Relaxed structures from a DFT study of the Ga vacancy at the Ga core of the Frank partial of vacancy type in GaAs (F-43m)

They can include metastable forms and reference structures, such as a clean host or a free molecule. Learned potentials proposed many of the starting structures, and made any amorphous part.

The defect in the dipole's cell (As308Ga307, charge -2, net moment 1 μB), relaxed in r2SCAN:
615
Lattice="21.3215 -21.2769 -1.8854 20.0624 21.2769 1.9412 0 0 16.0337" pbc="T T T"
As 23.979 -11.864 0.05
Ga 26.3 -11.015 0.03
As 26.299 -8.547 0.035
Ga 28.539 -7.529 0.013
As 33.067 -7.423 0.036
Ga 7.865 -6.649 0.042
As 28.45 -5.079 0.028
Ga 24.018 -4.513 0.044
As 7.911 -4.179 0.032
Ga 30.642 -4.062 0.033
As 35.293 -3.72 0.05
Ga 10.275 -3.622 -0.036
Ga 3.358 -2.964 0.028
As 24.186 -2.088 0.042
Ga 26.508 -1.221 0.024
As 3.501 -0.478 0.04
As 37.73 -0.352 0.046
As 19.111 -18.342 0.088
Ga 21.497 -17.579 0.091
As 21.589 -15.115 0.07
Ga 23.948 -14.332 0.06
Ga 16.942 -14.108 0.074
As 17.001 -11.641 0.068
Ga 19.347 -10.948 0.063
Ga 12.427 -10.416 0.074
As 19.381 -8.497 0.061
As 12.443 -7.96 0.086
Ga 21.705 -7.747 0.053
Ga 14.81 -7.395 0.057
Ga 35.279 -6.242 0.053
As 21.717 -5.301 0.054
As 14.841 -4.964 0.058
Ga 17.185 -4.328 0.065
Ga 37.653 -2.845 0.054
As 17.235 -1.909 0.088
Ga 19.551 -1.177 0.069
Ga 12.688 -0.599 0.089
Ga 14.945 2.121 0.212
As 12.59 1.736 0.858
Ga 9.476 7.585 1.797
Ga 31.791 0.969 1.859
As 7.367 6.187 1.937
As 14.087 7.666 1.924
As 9.537 10.048 1.879
As 16.309 11.03 1.949
Ga 11.685 11.36 1.916
Ga 27.467 -14.284 2.033
As 27.48 -11.776 2.039
Ga 29.685 -10.594 2.011
As 29.75 -8.122 2.03
Ga 25.146 -7.76 2.048
Ga 31.873 -6.747 2.04
As 4.503 -3.85 2.031
Ga 6.89 -3.179 2.041
Ga 34.093 -2.857 2.036
Ga 23.011 -1.26 2.033
As 7.161 -0.673 2.031
As 34.066 -0.272 2.032
Ga 4.815 0.309 2.023
Ga 38.962 0.454 2.049
As 22.997 1.169 2.044
Ga 25.321 1.919 2.031
As 4.973 2.813 2.006
As 32.152 3.454 2.003
Ga 7.383 3.607 2.01
Ga 34.53 4.014 2.016
As 25.316 4.332 2.023
As 18.534 4.522 2.045
Ga 27.674 4.871 1.998
Ga 20.826 5.294 2.027
As 34.65 6.506 2.009
As 27.73 7.317 1.999
As 20.846 7.735 1.995
Ga 30.102 7.846 2.006
Ga 23.163 8.466 1.997
Ga 16.334 8.586 1.965
As 30.123 10.304 1.998
As 23.19 10.911 1.982
Ga 25.532 11.586 1.987
Ga 18.615 11.864 1.965
As 25.564 14.036 1.976
As 18.642 14.32 1.954
Ga 20.982 15.099 1.965
As 21.05 17.559 1.956
As 22.684 -18.409 2.098
Ga 17.936 -17.495 2.09
As 25.125 -15.148 2.066
As 18.064 -15.015 2.078
Ga 20.424 -14.28 2.075
As 20.48 -11.816 2.066
As 13.544 -11.349 2.068
Ga 22.817 -11.045 2.056
Ga 15.895 -10.724 2.071
As 22.838 -8.588 2.056
As 15.919 -8.272 2.072
As 8.957 -7.583 2.052
Ga 18.266 -7.623 2.065
Ga 11.305 -6.975 2.059
As 25.134 -5.315 2.053
As 18.29 -5.187 2.069
As 11.32 -4.494 2.063
Ga 20.606 -4.452 2.058
Ga 27.373 -4.347 2.106
As 31.896 -4.187 2.073
Ga 13.726 -4.117 2.063
As 20.692 -2.017 2.054
As 27.634 -1.946 2.13
As 13.695 -1.722 2.07
Ga 16.07 -1.074 2.077
As 16.248 1.319 2.089
Ga 18.518 2.09 2.06
Ga 13.983 5.268 2.127
As 11.561 4.76 2.522
As 12.737 1.498 3.378
As 10.85 6.895 3.673
Ga 29.523 -1.653 3.818
Ga 12.895 8.292 3.909
As 12.893 10.729 3.924
As 15.152 14.258 3.942
As 17.511 17.599 3.948
As 19.977 20.874 3.946
Ga 26.281 -11.034 4.047
As 12.445 -7.949 4.041
Ga 28.516 -7.569 4.044
As 33.072 -7.431 4.036
As 35.284 -3.719 4.042
Ga 3.357 -2.968 4.028
Ga 19.552 -1.169 4.047
As 3.501 -0.483 3.999
As 37.718 -0.35 4.05
Ga 1.168 0.393 3.994
As 30.548 0.516 3.977
Ga 35.362 0.513 4.023
Ga 21.863 2.007 4.047
Ga 15.03 2.119 4.024
As 8.556 2.61 4.041
As 35.619 3.044 4.027
Ga 3.754 3.648 3.992
As 28.73 4.087 4.049
As 21.917 4.443 4.037
Ga 31.12 4.447 4.022
Ga 24.23 5.173 4.037
Ga 17.426 5.345 4.047
As 31.207 6.913 4.013
Ga 33.568 7.465 4.015
As 24.274 7.605 4.001
As 17.437 7.78 3.989
Ga 26.618 8.244 3.982
Ga 19.735 8.579 3.999
As 26.644 10.684 3.984
As 19.75 11.029 3.976
Ga 29.016 11.234 3.998
Ga 15.135 11.78 3.953
Ga 22.078 11.786 3.983
As 22.122 14.243 3.972
Ga 24.475 14.954 3.982
Ga 17.472 15.131 3.955
Ga 19.878 18.397 3.956
As 19.11 -18.346 4.098
Ga 21.497 -17.586 4.103
As 21.585 -15.121 4.083
Ga 23.942 -14.344 4.074
Ga 16.94 -14.115 4.079
As 23.966 -11.877 4.063
As 16.998 -11.649 4.072
Ga 19.344 -10.955 4.071
Ga 12.433 -10.404 4.057
As 26.284 -8.575 4.052
As 19.374 -8.505 4.069
Ga 21.697 -7.758 4.063
Ga 14.808 -7.376 4.081
Ga 7.862 -6.654 4.058
Ga 35.28 -6.24 4.051
As 21.697 -5.316 4.065
As 28.513 -5.178 4.064
As 14.831 -4.939 4.09
Ga 23.995 -4.539 4.063
Ga 17.181 -4.325 4.073
As 7.901 -4.186 4.062
Ga 30.53 -3.804 4.086
Ga 37.644 -2.844 4.06
As 24.035 -2.11 4.086
As 17.236 -1.906 4.06
Ga 26.302 -1.273 4.063
Ga 12.692 -0.789 4.127
Ga 8.242 0.103 4.145
As 26.377 1.118 4.067
As 19.558 1.262 4.09
As 15.162 4.513 4.089
Ga 10.267 -3.654 4.168
Ga 11.033 3.104 4.242
As 10.342 -1.238 4.808
Ga 28.608 1.785 4.793
Ga 9.559 7.35 5.791
As 9.599 9.906 5.831
As 7.352 6.151 5.9
As 13.993 7.54 5.944
Ga 11.682 11.342 5.919
Ga 27.501 -14.31 6.048
As 27.495 -11.801 6.038
Ga 29.722 -10.656 5.963
As 29.782 -8.18 6.012
Ga 31.893 -6.755 6.042
As 4.471 -3.865 6.04
As 34.128 -0.333 6.038
Ga 4.67 0.33 6.025
Ga 31.912 0.845 6.007
As 4.956 2.816 5.995
As 32.149 3.391 6.021
Ga 7.38 3.6 6.015
Ga 34.519 4.008 6.028
As 25.337 4.332 6.035
Ga 27.671 5.037 6.029
Ga 20.81 5.283 6.042
As 34.646 6.498 6.022
As 27.711 7.437 6.014
As 20.858 7.727 6
Ga 30.107 7.862 6.012
Ga 16.25 8.52 5.985
Ga 23.172 8.467 6.004
As 30.131 10.318 6.006
As 23.19 10.909 5.99
As 16.285 10.985 5.964
Ga 25.537 11.565 5.995
Ga 18.595 11.841 5.977
As 25.565 14.02 5.989
As 18.631 14.304 5.964
Ga 20.973 15.09 5.972
As 21.047 17.553 5.961
As 22.695 -18.409 6.111
Ga 17.934 -17.495 6.097
As 25.141 -15.151 6.075
As 18.06 -15.014 6.087
Ga 20.42 -14.28 6.084
As 20.478 -11.815 6.076
As 13.533 -11.329 6.075
Ga 22.814 -11.042 6.068
Ga 15.892 -10.739 6.077
As 22.84 -8.584 6.066
As 15.917 -8.294 6.074
Ga 25.149 -7.752 6.057
As 8.972 -7.591 6.062
Ga 18.26 -7.632 6.074
Ga 11.355 -7.101 6.074
As 25.15 -5.305 6.06
As 18.277 -5.197 6.077
As 11.404 -4.674 6.079
Ga 20.589 -4.462 6.069
Ga 27.409 -4.354 6.063
As 31.895 -4.249 6.052
Ga 13.737 -4.014 6.096
Ga 6.836 -3.179 6.057
Ga 34.078 -2.935 6.052
As 20.617 -2.028 6.076
As 27.728 -1.935 6.054
As 13.842 -1.57 6.134
Ga 22.92 -1.261 6.075
Ga 16.188 -1.031 6.08
As 6.92 -0.654 6.077
Ga 38.966 0.449 6.055
As 22.932 1.166 6.059
As 16.047 1.373 6.13
Ga 25.218 1.903 6.05
Ga 18.383 2.107 6.079
As 18.506 4.534 6.071
Ga 13.889 5.088 6.076
As 12.102 3.448 6.381
As 10.37 -1.193 7.34
Ga 28.605 1.801 7.269
As 10.708 6.894 7.847
Ga 12.822 8.234 7.934
As 12.874 10.695 7.931
As 15.144 14.259 7.948
Ga 26.293 -11.036 8.047
Ga 28.54 -7.603 8.028
As 33.073 -7.438 8.05
As 28.518 -5.201 8.043
As 7.912 -4.179 8.049
Ga 10.276 -3.621 7.981
Ga 3.358 -2.965 8.044
Ga 26.352 -1.256 8.037
Ga 8.311 0.207 7.967
Ga 1.168 0.393 8.032
As 30.535 0.481 8.028
As 26.388 1.132 8.04
As 8.594 2.822 8.034
As 35.617 3.039 8.033
Ga 3.774 3.646 8.002
As 28.733 4.097 8.017
As 21.919 4.447 8.046
Ga 31.123 4.452 8.016
Ga 24.227 5.18 8.022
As 31.208 6.916 8.016
Ga 33.566 7.48 8.021
As 24.27 7.611 8.017
As 17.446 7.779 7.986
Ga 26.614 8.25 8.039
Ga 19.742 8.575 7.996
As 26.641 10.686 8.014
As 19.751 11.025 7.983
Ga 29.012 11.229 8.01
Ga 15.111 11.775 7.956
Ga 22.077 11.781 7.991
As 22.113 14.236 7.98
Ga 24.463 14.942 7.987
Ga 17.466 15.132 7.962
As 17.511 17.602 7.953
Ga 19.883 18.401 7.963
As 20 20.877 7.954
As 19.109 -18.345 8.103
Ga 21.495 -17.583 8.106
As 21.585 -15.119 8.087
Ga 23.944 -14.341 8.076
Ga 16.941 -14.111 8.091
As 23.973 -11.876 8.067
As 16.998 -11.644 8.085
Ga 19.343 -10.953 8.08
Ga 12.426 -10.418 8.092
As 26.294 -8.579 8.052
As 19.374 -8.503 8.078
As 12.441 -7.962 8.103
Ga 21.696 -7.755 8.07
Ga 14.807 -7.398 8.074
Ga 7.865 -6.648 8.059
Ga 35.277 -6.249 8.068
As 21.699 -5.312 8.07
As 14.836 -4.966 8.075
Ga 23.999 -4.537 8.06
Ga 17.178 -4.33 8.083
Ga 30.553 -3.852 8.055
As 35.288 -3.728 8.063
Ga 37.645 -2.849 8.069
As 24.071 -2.107 8.058
As 17.213 -1.91 8.105
Ga 29.498 -1.697 8.056
Ga 19.52 -1.172 8.088
Ga 12.689 -0.599 8.107
As 3.501 -0.479 8.056
As 37.716 -0.354 8.06
Ga 35.361 0.509 8.052
As 19.557 1.259 8.056
Ga 21.858 2.013 8.064
Ga 10.696 4.391 8.137
As 15.105 4.527 8.119
Ga 17.384 5.347 8.082
Ga 14.946 2.121 8.231
As 12.59 1.736 8.877
Ga 9.479 7.576 9.815
As 14.082 7.671 9.941
As 9.541 10.036 9.896
Ga 11.686 11.352 9.931
Ga 29.693 -10.611 10.033
As 29.77 -8.152 10.047
Ga 27.407 -4.358 10.032
As 4.503 -3.85 10.048
As 27.712 -1.936 10.044
As 7.161 -0.674 10.049
Ga 4.815 0.308 10.039
As 4.974 2.812 10.022
As 32.153 3.453 10.039
Ga 7.384 3.605 10.025
Ga 34.534 4.016 10.037
As 25.301 4.346 10.044
As 7.368 6.183 9.954
As 34.648 6.505 10.027
As 27.727 7.331 10.028
As 20.846 7.736 10.015
Ga 30.104 7.839 10.026
Ga 23.163 8.467 10.019
Ga 16.331 8.588 9.982
As 30.123 10.299 10.015
As 23.189 10.912 10.002
As 16.305 11.032 9.966
Ga 25.533 11.582 10.011
Ga 18.613 11.863 9.982
As 25.565 14.033 9.996
As 18.638 14.32 9.97
Ga 20.979 15.098 9.982
As 21.049 17.558 9.973
As 22.683 -18.41 10.114
Ga 17.937 -17.495 10.107
As 25.124 -15.151 10.082
As 18.064 -15.015 10.095
Ga 20.425 -14.28 10.092
Ga 27.468 -14.29 10.05
As 20.48 -11.816 10.083
As 27.482 -11.785 10.056
As 13.543 -11.35 10.085
Ga 22.817 -11.045 10.072
Ga 15.894 -10.725 10.089
As 22.841 -8.587 10.07
As 15.916 -8.274 10.089
Ga 25.15 -7.757 10.055
As 8.957 -7.584 10.068
Ga 18.262 -7.626 10.083
Ga 11.305 -6.976 10.077
Ga 31.892 -6.758 10.055
As 25.15 -5.309 10.058
As 18.283 -5.189 10.086
As 11.32 -4.494 10.081
Ga 20.596 -4.455 10.075
As 31.901 -4.257 10.051
Ga 13.726 -4.118 10.082
Ga 6.89 -3.179 10.059
Ga 34.066 -2.917 10.06
As 20.653 -2.018 10.072
As 13.694 -1.723 10.091
Ga 22.953 -1.25 10.053
Ga 16.067 -1.073 10.103
As 34.08 -0.303 10.052
Ga 38.959 0.452 10.061
Ga 31.865 0.963 10.05
As 22.986 1.177 10.065
As 16.247 1.32 10.111
Ga 25.307 1.938 10.063
Ga 18.517 2.091 10.085
As 18.534 4.523 10.065
Ga 27.653 4.892 10.053
Ga 13.981 5.271 10.144
Ga 20.826 5.295 10.051
As 11.561 4.76 10.537
As 12.737 1.497 11.398
As 10.85 6.894 11.695
Ga 12.892 8.296 11.93
As 12.888 10.733 11.947
Ga 28.514 -7.571 12.034
As 28.507 -5.181 12.034
Ga 30.533 -3.826 12.014
Ga 3.356 -2.967 12.043
As 24.045 -2.109 12.047
As 3.5 -0.482 12.015
Ga 1.166 0.393 12.009
Ga 15.029 2.121 12.044
As 35.621 3.046 12.045
Ga 3.754 3.646 12.008
As 31.207 6.91 12.034
Ga 33.568 7.464 12.035
As 24.275 7.605 12.024
As 17.434 7.782 12.007
Ga 26.622 8.236 12.021
Ga 19.733 8.58 12.018
As 26.646 10.678 12.009
As 19.748 11.03 11.994
Ga 29.016 11.232 12.014
Ga 15.132 11.781 11.971
Ga 22.076 11.786 12.002
As 22.12 14.243 11.99
As 15.149 14.259 11.963
Ga 24.474 14.954 12
Ga 17.469 15.13 11.973
As 17.509 17.599 11.962
Ga 19.877 18.397 11.971
As 19.975 20.873 11.96
As 19.111 -18.344 12.115
Ga 21.497 -17.586 12.119
As 21.585 -15.121 12.1
Ga 23.943 -14.343 12.089
Ga 16.941 -14.113 12.097
As 23.966 -11.877 12.079
As 17 -11.647 12.09
Ga 19.345 -10.954 12.088
Ga 26.281 -11.034 12.059
Ga 12.432 -10.405 12.074
As 26.283 -8.575 12.061
As 19.375 -8.504 12.085
As 12.444 -7.949 12.059
Ga 21.698 -7.757 12.075
Ga 14.808 -7.376 12.099
As 33.073 -7.432 12.067
Ga 7.862 -6.654 12.075
Ga 35.281 -6.242 12.078
As 21.701 -5.315 12.076
As 14.832 -4.939 12.109
Ga 23.998 -4.536 12.058
Ga 17.182 -4.325 12.094
As 7.901 -4.185 12.079
As 35.287 -3.721 12.067
Ga 37.646 -2.845 12.076
As 17.238 -1.905 12.086
Ga 26.311 -1.269 12.062
Ga 19.555 -1.17 12.082
Ga 12.693 -0.789 12.148
As 37.723 -0.351 12.064
As 30.581 0.487 12.085
Ga 35.372 0.516 12.05
As 26.407 1.121 12.063
As 19.562 1.262 12.113
Ga 21.868 2.005 12.077
As 8.555 2.61 12.058
As 28.739 4.064 12.074
As 21.918 4.442 12.061
Ga 31.124 4.445 12.068
As 15.16 4.516 12.107
Ga 24.23 5.173 12.068
Ga 17.425 5.346 12.067
Ga 10.267 -3.655 12.186
Ga 29.527 -1.668 12.2
Ga 8.241 0.104 12.162
Ga 11.032 3.106 12.258
As 10.342 -1.238 12.827
Ga 28.633 1.77 12.865
Ga 9.558 7.352 13.814
As 7.352 6.152 13.921
As 9.599 9.908 13.863
Ga 29.714 -10.636 13.986
As 29.761 -8.146 14.032
Ga 27.377 -4.336 13.993
As 31.898 -4.19 14.031
As 27.674 -1.941 13.967
Ga 4.669 0.331 14.042
As 4.955 2.816 14.013
Ga 7.379 3.601 14.033
As 34.649 6.499 14.041
As 27.719 7.396 14.044
As 13.992 7.543 13.963
As 20.857 7.727 14.018
Ga 30.105 7.864 14.03
Ga 16.248 8.522 14.003
Ga 23.172 8.465 14.025
As 30.129 10.319 14.021
As 23.19 10.909 14.008
As 16.284 10.986 13.982
Ga 11.682 11.343 13.95
Ga 25.536 11.566 14.014
Ga 18.593 11.842 13.994
As 25.564 14.021 14.006
As 18.63 14.305 13.981
Ga 20.972 15.091 13.989
As 21.046 17.554 13.977
As 22.695 -18.407 14.128
Ga 17.936 -17.492 14.116
As 25.142 -15.148 14.092
As 18.062 -15.012 14.104
Ga 20.421 -14.278 14.101
Ga 27.5 -14.305 14.066
As 20.479 -11.814 14.093
As 27.492 -11.791 14.055
As 13.536 -11.326 14.092
Ga 22.814 -11.041 14.083
Ga 15.895 -10.735 14.094
As 22.839 -8.584 14.08
As 15.922 -8.29 14.091
Ga 25.145 -7.753 14.064
As 8.972 -7.59 14.078
Ga 18.265 -7.628 14.091
Ga 11.355 -7.101 14.091
Ga 31.878 -6.752 14.061
As 25.138 -5.308 14.066
As 18.287 -5.193 14.094
As 11.405 -4.674 14.097
Ga 20.602 -4.458 14.085
Ga 13.738 -4.014 14.115
As 4.47 -3.863 14.056
Ga 6.836 -3.178 14.074
Ga 34.113 -2.884 14.078
As 20.665 -2.025 14.094
Ga 22.988 -1.271 14.092
Ga 16.192 -1.032 14.104
As 6.919 -0.653 14.094
As 34.146 -0.308 14.06
Ga 38.97 0.451 14.072
As 22.961 1.158 14.076
As 16.049 1.372 14.148
Ga 25.254 1.886 14.064
Ga 18.385 2.106 14.099
As 32.156 3.39 14.059
Ga 34.518 4.008 14.051
As 25.349 4.318 14.053
As 18.506 4.534 14.09
Ga 27.696 4.982 14.077
Ga 13.887 5.092 14.094
Ga 20.81 5.282 14.064
As 13.845 -1.57 14.155
Ga 31.896 0.837 14.171
As 12.099 3.453 14.399
As 10.368 -1.193 15.357
Ga 28.771 1.618 15.353
As 10.707 6.894 15.869
As 30.55 0.022 16.032
Ga 8.31 0.208 15.984
Ga 1.168 0.395 16.05
Ga 3.774 3.649 16.019
As 28.773 3.988 16.038
Ga 31.134 4.475 16.032
Ga 24.235 5.167 16.039
As 31.207 6.931 16.033
Ga 33.567 7.483 16.038
As 24.273 7.602 16.033
As 17.446 7.78 16.002
Ga 12.823 8.233 15.956
Ga 19.742 8.577 16.011
As 12.877 10.693 15.956
As 26.641 10.681 16.028
As 19.751 11.026 15.999
Ga 29.011 11.23 16.027
Ga 15.113 11.774 15.976
Ga 22.076 11.782 16.007
As 22.113 14.237 15.996
As 15.147 14.258 15.971
Ga 24.463 14.945 16.003
Ga 17.469 15.133 15.981
As 17.514 17.603 15.97
Ga 19.885 18.402 15.98
As 20.002 20.878 15.971
Ga 35.378 0.507 16.077
As 26.451 1.153 16.052
As 19.567 1.255 16.071
Ga 21.872 2.003 16.075
As 8.592 2.823 16.053
As 35.625 3.039 16.052
As 21.925 4.44 16.061
As 15.104 4.526 16.135
Ga 17.382 5.348 16.098
Ga 26.618 8.244 16.05
Ga 10.696 4.393 16.156
